{"formula": "α-cristobalite SiO2(101) with 4.9 single silanols per nm²", "case": "Mn atom (in HMnO; bonded to O, and to 2 O of the surface) of the adsorbed product of the step O-Mn(EtCp)* + H2O → O-Mn(OH)* + EtCpH (earlier: Mn(EtCp)2 binds at O-H and loses EtCp as EtCpH), coverage 0.61 per nm²", "xc": "PBEsol ΔSCF on r²SCAN+rVV10 geometries", "remark": "its lab check passed, but had no case like this; its calibration, in a metal, may not carry over; the product may have lower forms; less sure, as electrons probably drifted into a level that the hole pulls down; about the mean of a spin-split line; less sure for a transition metal in a compound", "Mn 2p3/2 core ionization energy (relative to the vacuum level of the surface with no adsorbate, calibrated using one experimental peak) [eV]": 647.61}